orthorhombic Ge3Si6C in Imm2, neutral vacancy on the Si sublattice (site 4 of 6), 50-atom cell
functional: r2SCAN meta-GGA
average outward displacement of the defect's nearest neighbors: -0.356 angstrom
maximum atomic displacement in the host lattice: 0.485 angstrom

monoclinic AlCrB in P2/m
functional: DFT (PBEsol)
average volume per atom: 11.3 Å3/atom

tetragonal Sn2Pb3SeTe4(100) slab in I4/mmm, 4.5 Å film
functional: HSE06 hybrid DFT
calculated smallest valence-to-conduction band gap at the same k-point: 1.585 eV

rhombohedral AuBa2O2Cl in R-3m, neutral vacancy on the Au sublattice, 42-atom cell
functional: mBEEF
cell spin magnetic moment: 1 μB
largest local spin magnetic moment μ_spin: 0.060 μB

Fe8Co2Si in C2/m
functional: DFT-LDA
remark: doubtful: it includes the strain energy of another functional's geometry
E_f: -0.04 eV/atom

tetragonal Ni2UP2(100) slab in I4/mmm, 3.7 Å film
functional: PBEsol+SOC
electronic density of states near the Fermi level (within about 0.2 eV): 1.731 states/eV per atom
largest local spin magnetic moment μ_spin: 1.879 μB
largest magnitude of the atomic orbital moment μL: 2.145 μB

rhombohedral ordered ZnS0.75Te0.25(11-20) slab in R3m, 5.9 Å film
functional: r2SCAN+D3(BJ)-ATM
surface energy γ: 0.52 J/m²

monoclinic BiY4As2Se in P2/m, substitutional Ta impurity at the Y site (next to 3 As, 2 Bi and 1 Se), 1 in 16
functional: HSE06 hybrid DFT
electronic density of states near the Fermi level (within about 0.4 eV): 0.237 states/eV per atom